DFT results

YBO2Se(100) surface (space group Cmc21, orthorhombic), 5.6 Å film; SevenNet-0 (machine-learned potential); surface energy: 0.34 J/m^2
Nb3Au2(110) surface (space group I4/mmm, tetragonal), 4.8 Å film; PET-OMAD-S (machine-learned potential); surface energy: 1.74 J/m^2
MgSn2Sb2 (space group Cmc21), (100) surface, 4.7 Å film; PBEsol; surface energy: 0.40 J/m^2
WPd4Au (space group Pmmm), (110) surface, 4.5 Å film; SevenNet-0 (machine-learned potential); surface energy: 1.36 J/m^2
Pt4Cu5(100) surface (space group I4/mmm, tetragonal), 7.9 Å film; PBEsol; surface energy: 2.15 J/m^2
MgSn5Te6(010) surface (space group C2/m, monoclinic), 13.2 Å film; r2SCAN; surface energy: 0.24 J/m^2
HfZr2TiN2(010) surface (space group Amm2, orthorhombic), 15.2 Å film; PBEsol; surface energy: 2.44 J/m^2
Au6Ag2Ge(010) surface (space group Cmmm, orthorhombic), 21.1 Å film; HSE06 (remark: doubtful: it includes the strain energy of another functional's geometry); surface energy: 0.90 J/m^2
2H delafossite YCuO2(11-20) surface, 3.5 Å film; r2SCAN; surface energy: 0.94 J/m^2
CaAu2Al(100) surface (space group Pnma, orthorhombic), 11.2 Å film; vdW-DF2 (remark: doubtful: it includes the strain energy of another functional's geometry); surface energy: 0.82 J/m^2
MgIrZn(110) surface (space group I4mm, tetragonal), 17.8 Å film; HSE06 (remark: doubtful: it includes the strain energy of another functional's geometry); surface energy: 1.65 J/m^2
CuInGa3(100) surface (space group P21/m, monoclinic), 11.9 Å film; r2SCAN; surface energy: 0.65 J/m^2
silver antimony ditelluride (AgSbTe2) (space group C2/m, monoclinic), (010) facet, 6.5 Å film; HSE06 (remark: doubtful: it includes the strain energy of another functional's geometry); surface energy: 0.41 J/m^2
plutonium(III) oxyfluoride (PuOF) (space group P4/nmm, tetragonal), (100) facet, 5.9 Å film; SevenNet-l3i5 (machine-learned potential); surface energy: 0.64 J/m^2
PdAuCu3(001) surface (space group C2/c, monoclinic), 8.7 Å film; SevenNet-l3i5 (machine-learned potential); surface energy: 1.09 J/m^2
Pt2Si3(10-10) surface (space group P63/mmc, hexagonal), 13.5 Å film; SG4 (remark: doubtful: it includes the strain energy of another functional's geometry); surface energy: 2.09 J/m^2